crystal, space group, system, theory, remark, result
Hg3OCl4, P2_13, -, DD-RSH-CAM, -, computed band gap energy Eg from DD-RSH-CAM 3.93 eV
ErSiH, Cmcm, -, r2SCAN meta-GGA, -, calculated density 7.58 g cm⁻³; E_hull (compound itself excluded from the hull) -33 meV per atom; DOS(EF) 0.13 per eV per atom
Li2BaMg2Si2 (lithium barium magnesium silicide), R-3m, -, r2SCAN+rVV10, -, calculated density 2.72 g cm⁻³; E_hull (compound itself excluded from the hull) -5 meV per atom; cohesion energy 3.05 eV per atom; DOS(EF) 0.07 per eV per atom
Sc3AlO6 (scandium aluminum oxide), R-3, -, r2SCAN meta-GGA, -, shear modulus G 95 GPa; Young's modulus (Y) 246 GPa
AsTeSe2, P1, -, r2SCAN+D4, -, net magnetization 0.00 μ_B/atom
NaAg7Rh8S16 (sodium silver rhodium sulfide), Cm, -, r2SCANh, -, atomic volume 19.3 Å³/atom
Fe5(PO4)4, P-1, (01-2) surface plane, r2SCAN meta-GGA, -, surface formation energy 0.68 J/m2
Sn7MoO16 (tin molybdenum oxide), C2, -, DFT (PBEsol), -, maximum local magnetic moment 0.83 μ_B; magnetization 0.00 T; absolute value of the spin polarization at EF 0.00 %; ferromagnetic stabilization energy relative to the lowest competing magnetic order -8 meV per magnetic atom
M-YTaO4, C2/c, interstitial Cl, "r2SCAN, against HSE06's band edges", -, defect donor level below the conduction band edge 3.60 eV; energy of the defect's acceptor level (E_VBM = 0) 2.12 eV; deepest defect level measured from the nearest band edge 2.12 eV
sulvanite-type copper vanadium selenide, -, -, DFT (PBEsol), -, calculated density 5.54 g cm⁻³; E_hull (compound itself excluded from the hull) -107 meV per atom
BaSrPb2O6, Pmc21, -, r2SCAN meta-GGA, -, net magnetization 0.00 μ_B/atom
MoNiP2 (molybdenum nickel phosphide), P6_3/mmc, (10-13) surface plane, RPBE, -, E_ads(O) from RPBE -0.15 eV; E_ads(N) from RPBE -0.13 eV; RPBE adsorption energy of N relative to that of O 0.02 eV
Cu2ZnO4 (copper zinc oxide), I4_1/amd, -, HSE06 hybrid DFT, -, formation energy per atom -0.70 eV per atom
CeMoF6, Fm-3m, -, r2SCAN+U, the magnetic order is undecided, net magnetization 0.00 μ_B/atom
MgCdTeSe, R3m, element: Mg, "r2SCAN, with a core hole", -, average Mg 2p3/2 binding energy (core-hole method) 50.59 eV; maximum Mg 2p3/2 BE difference between sites 0.00 eV
KNa3Ga4Se6 (potassium sodium gallium selenide), C2/m, "start: r²SCAN, carriers: electrons", G0W0 from r2SCAN, -, smallest principal electron effective mass (G₀W₀) 0.22 m_e; largest principal electron effective mass (G₀W₀) 0.34 m_e; assured G0W0 electron DOS effective mass 0.24 m_e; G₀W₀ conduction-band complexity factor 1; assured Fermi surface complexity factor for electrons from G0W0 1
Ag2InGaTe4, I-4, -, r2SCAN meta-GGA, -, bulk elastic modulus 44 GPa
Ag4Cu8AuP3S16, P1, -, r2SCAN meta-GGA, -, atomic volume 18.8 Å³/atom
Sr8Mn2FeN8 (strontium manganese iron nitride), C2/m, (010) surface plane, r2SCAN meta-GGA, -, surface formation energy 0.72 J/m2
MgPdAl6, P4/mmm, (101) surface, r2SCAN meta-GGA, -, surface formation energy 1.05 J/m2
SrAg2GeS4, I222, -, r2SCAN+rVV10, -, energy cost of the most favourable interchange of two atoms of different species 0.90 eV
AgZn2InTe4, I-42m, -, "the study of doping limits (r2SCAN, against HSE06's band edges)", -, n-type doping limit below the conduction band minimum 0.392 eV; p-type Fermi level limit above Ev 0.21 eV
YAlN2 (yttrium aluminum nitride), Pna2_1, -, r2SCAN meta-GGA, -, formation energy per atom -1.61 eV per atom
FeGa8Sn7F40 (iron gallium tin fluoride), C2, -, HSE06 hybrid DFT, -, computed band-gap energy 4.39 eV